First-principles data

Task: estimate the r²SCAN result for tetragonal Al12Ca in I4/mmm.
Answer: bare intraband plasma frequency ħω_p 7.63 eV, minimum unscreened plasma energy over polarizations 7.48 eV, ħω of the lowest plasmon 14.95 eV, plasmonic FOM (−Re ε/Im ε) at 633 nm 1.4, solar-weighted absorptance of an optically thick sample 14 % and luminous transmittance T_lum for a 10 nm thin film 9 %